Computed values

At the RPBE on rescaled r2SCAN geometries level, the bound vacancy–sulfur pair in Rh in Fm3̄m (S at a site neighboring 8 Rh) (remark: not checked against measurements) shows a vacancy trapping energy of interstitial sulfur neglecting zero-point energy (positive when trapping is favorable) of 2.35 eV and a S–vacancy binding energy (relative to interstitial S, positive for attraction, with r2SCAN ZPE correction) of 2.40 eV.